Computed values

r2SCAN+rVV10 predicts that the reaction Al-O-H* + SiMe3(NMe2) → Al-O-SiMe3* + HNMe2 (next cycle's ligand exchange; following O-H* + AlMe3 → O-AlMe2* + CH4 and then O-AlMe2* + H2O → O-AlMe(OH)* + CH4 and then O-AlMe(OH)* + H2O → O-Al(OH)2* + CH4; the grafted Al is bonded to one O and one OH of the surface) on hydroxylated α-cristobalite SiO2(101) (single silanols, 4.9 OH/nm²) (cell area 1.63 nm²) (remark: the saddle covers only a later part of the step; the starting surface has a lower form) has a change in outward electric dipole moment per cell on forming the activated complex from the unreacted surface of -0.49 e Å.